First-principles data

GdErH₂Br₄ (P6̄m2) was studied in r²SCAN+rVV10, where its net magnetic moment excluding Er 4f moments equals 0.00 μB per formula unit. Er₂YbS₄ (Pnma) was studied in DFT-r2SCAN, where its net magnetic moment excluding Er 4f moments equals 0.06 μB per formula unit, its magnetisation without the erbium 4f contribution equals 0.005 T and its percent spin polarization at the Fermi level excluding Er 4f moments equals -83. Within r²SCAN+rVV10, Rb₂GdErS₄ (P3̄m1) is found to have a net magnetic moment excluding Er 4f moments of 0.00 μB per formula unit.